DFT results

| crystal | symmetry | case | theory | remark | isotropic component of the germanium-73 hyperfine tensor [MHz] | b(⁷³Ge) (hyperfine tensor with A∥ = a + 2b) [MHz] |
|---|---|---|---|---|---|---|
| diamond-cubic Ge | Fd-3m | interstitial Fe, at the measured lattice, charge +1, spin 3/2, about C3v symmetry, nucleus: Ge with 4 Ge at 2.43 to 2.44 Å, 4.99 Å from the atom with the most spin | DD-PBE0 on HSE06 geometries | the isotropic part lacks core polarization | -1.81 | -0.57 |